near-interface V_O–H complex for a-Al2O3 on ZnO(11-20), depth in ZnO = 0.5 Å, relative to interface 1 | HISS (remark: one site in one model; the passivant doesn't stay bonded at the defect; its depth differs with its charge; not checked against measurements) | E_pass (vs. H2 molecules, EF at ZnO midgap, exothermic if negative) -1.58 eV
4H-SiC(0001), with one H on each top Si atom, etch step (*C)3Si• + BCl3(g) → (*C)3SiCl + BCl2(g) (the dangling bond taking Cl from BCl3), 0.98 nm² cell | transition-state theory on r²SCAN+rVV10 (remark: this method missed its lab check on barriers; on the hexagonally stacked one of this polytype's two terraces; semilocal DFT tends to lower or remove radicals' barriers) | log10 of the elementary-step rate per free surface site in s⁻¹ from the gas at p = 1 Torr and T = 25 °C -3.1 | log10 of the elementary-step rate per free surface site in s⁻¹ from the gas at p = 1 Torr and T = 250 °C -0.9 | log10 of the elementary-step rate per free surface site in s⁻¹ from the gas at p = 1 Torr and T = 600 °C 0.5 | base-10 logarithm of the first-order rate constant in s⁻¹ for reaction of the adsorbed reactant at 25 °C 3.3 | base-10 logarithm of the first-order rate constant in s⁻¹ for reaction of the adsorbed reactant at 250 °C 7.2 | base-10 logarithm of the first-order rate constant in s⁻¹ for reaction of the adsorbed reactant at 600 °C 9.2
the reaction SiH3Cl* → SiH2Cl* + H* on Si-terminated tetragonal MoSi2(112) precovered with 2.4 (CH3)3CN per nm², 1.65 nm² cell | r²SCAN+rVV10//rev-vdW-DF2 (remark: the same calculation in rev-vdW-DF2 missed its lab check on clean surfaces' barriers; the clean surface's cell may differ in width; it binds differently on the clean surface) | transition-state energy relative to that on the clean surface, both referenced to the gas phase 0.21 eV
w-AlN, Si_Al–Zr_Al complex, charge 0, spin 1, about C1 symmetry, nucleus: Al with 4 N at 1.83 to 1.90 Å, 3.21 Å from the atom with the most spin | HSE06 (remark: the isotropic part lacks core polarization) | aluminum-27 A-tensor principal value closest to zero 12.8 MHz | intermediate-magnitude principal value of the ²⁷Al hyperfine tensor 13.9 MHz | principal ²⁷Al hyperfine coupling of largest magnitude 15.6 MHz
wurtzite AlN(0001) sandwiched between short-circuited Ru(0001) electrodes, 8 cation planes thick, hcp Ru strained to fit the film, abrupt single-domain model, with 2/3 N added for each outermost cation at its top interface, at the bottom electrode | TASK on r²SCAN+rVV10 geometries (remark: the same calculation in r2SCAN+rVV10 missed its lab check; includes any change in the interface's bonding) | change in electron Schottky barrier height on polarization reversal (P away from minus toward the electrode) 0.00 eV
amorphous HfO2 film on amorphous InGaZnO4, O atom (bonded to 3 Hf at 1.97 to 2.26 Å; 5.7 Å into the amorphous HfO2 from the interface) in a stack | r²SCAN ΔSCF on HSE06 geometries (remark: atoms' shifts narrowly missed their lab check; one small model of the interface) | O 1s CLS vs. mean BE inside a-HfO2 -0.34 eV
monoclinic HfO2(-111) hydroxylated to 2.3 bridged and 2.3 terminal OH groups/nm², O atom (in C8H10O2Ru; bonded to C, and to Hf of the surface) of the adsorbed product of the step Ru(dmbd)(CO)3 → Ru(dmbd)(CO)2* + CO (dmbd = 2,3-dimethylbutadiene), 0.76 nm⁻² coverage | HSE06 ΔSCF on r²SCAN+rVV10 geometries (remark: its lab check passed, but had no case like this; the product may have lower forms) | binding energy Eb of the oxygen 1s level with respect to the vacuum level of the surface without adsorbates (calibrated to one measured line) 538.01 eV | O 1s BE shift from the substrate signal 2.82 eV
anatase TiO2 [I41/amd], point defect Co_Ti, spin magnetic moments of 3 and 2 μB in charge states +2 and +1, respectively, metastable in charge state +2 | DD-r²SCAN (remark: the same atoms are lower as another defect; the host itself traps this carrier about as well) | trap level Et − Ev (2+/1+) 0.78 eV | trap depth Ec − Et (2+/1+) 3.19 eV
Si(100)-(2×1), with one NH2 and one H on each dimer, and every NH2 on the same side of the row, band of the symmetric N-H stretch of NH2 bonded to Si (4 modes per cell) at the reacting site before the step N-H* + MoO2Cl2 → N-MoO2Cl* + HCl, 1.2 nm² cell | rev-vdW-DF2 (remark: not checked against measurements) | out-of-plane IR intensity per cell 12 km/mol
HfZrO4 [Pc], F on O's site next to Si on Hf's site, polar orthorhombic phase, Hf and Zr in alternate (001) planes, charge 0, spin 1/2, on the O site with 2 Hf and 1 Zr at a mean 2.11 Å, about C1 symmetry, nucleus: Si with 3 O at 1.68 to 1.72 Å, part of the defect and with the most spin | PBEsol on HSE06 geometries (remark: this charge is never the stable one) | atomic spin population (Voronoi partitioning) 0.549 electrons
zinc-blende GaAs [F-43m], As_Ga–H_i complex, spin magnetic moments of 0 and 1 μB in charge states +1 and 0, respectively, metastable in charge state +1 | HISS (remark: one charge is never the lowest (negative U); from an extrapolated curve; such barriers missed their lab check, and real ones can be far lower) | classical electron capture barrier at charge +1 from the configuration coordinate diagram 0.88 eV
aqueous cleavage of the Si-O bond of Si(OH)3-OGe(OH)3 (a cluster model of SiGe's oxide) by HO2⁻ (keeping its O-O bond), associative pathway, 3 additional explicit waters, etchant concentration 1 mol/L | ωB97M-V/C-PCM//B3LYP-D4 (remark: this method missed its lab check) | Δ‡G at 25 °C (greatest increase from the reactants or any preceding local minimum) 54.0 kJ mol⁻¹ | log₁₀(k_TST/s⁻¹) per bond (25 °C, [etchant] = 1 M) 3.3